compound; space group; case; method; remark; result
amorphous HfO2 on amorphous InGaZnO4; -; "O atom (bonded to 1 H at 0.97 Å and 2 Hf at 2.09 to 2.22 Å; bonded to the added H; 6.0 Å into the amorphous HfO2 from the interface) at an O vacancy with added 2 H (charge +4; 5.3 Å into the amorphous HfO2 from the interface) in a stack"; HSE06 ΔSCF; "atoms' shifts narrowly missed their lab check; one small model of the interface; includes a wider rearrangement of the stack; the passivant doesn't stay bonded at the defect"; O 1s binding energy shift with respect to the same atom without the defect 2.37 eV
hexagonal La2O3; P-3m1; Si on La's site next to Si on La's site, charge 0, atom: O with 1 Si at 1.64 Å and 3 La at 2.51 to 3.27 Å, 1.6 Å from the defect; PBEsol ΔSCF on r²SCAN geometries; such values missed their lab check; "O 1s XPS chemical shift vs. the equivalent site in the defect-free crystal 0.69 eV; O 1s XPS chemical shift vs. the mean of all oxygen sites in the defect-free crystal 0.82 eV"